{"formula": "GaN", "case": "P_N–Cd_Ga, charge 0, spin 1/2, about Cs symmetry, nucleus: Ga with 3 N at 1.92 to 1.94 Å and 1 P at 2.22 Å, 2.22 Å from the atom with the most spin, mean of 2 alike", "xc": "PBEsol on HSE06 geometries", "remark": "the isotropic part lacks core polarization", "⁶⁹Ga isotropic hyperfine coupling [MHz]": -36.5, "⁶⁹Ga anisotropic hyperfine parameter b (A∥ = a + 2b) [MHz]": 1.68}
{"formula": "beta-Ga₂O₃", "sg": "C2/m, #12", "case": "S_O–Fe_Ga, charge 0, spin 5/2, on the O site with 3 Ga at a mean 1.91 Å and the Ga site with 6 O at a mean 2.00 Å, about C1 symmetry, nucleus: Ga with 4 O at 1.83 to 1.86 Å, 3.35 Å from the atom with the most spin", "xc": "HSE06", "remark": "the isotropic part lacks core polarization", "⁶⁹Ga isotropic hyperfine coupling [MHz]": 5.59, "⁶⁹Ga anisotropic hyperfine parameter b (A∥ = a + 2b) [MHz]": 0.71}
{"formula": "GaP", "case": "Si_Ga–O_P, charge -1, spin 1/2, about C1 symmetry, nucleus: Ga with 4 P at 2.37 to 2.39 Å, 4.25 Å from the atom with the most spin", "xc": "r2SCAN on HSE06 geometries", "remark": "this charge is never the stable one; the isotropic part lacks core polarization; in a test radical the isotropic part was over 25% off the all-electron value", "⁶⁹Ga isotropic hyperfine coupling [MHz]": 194, "⁶⁹Ga anisotropic hyperfine parameter b (A∥ = a + 2b) [MHz]": 5.11}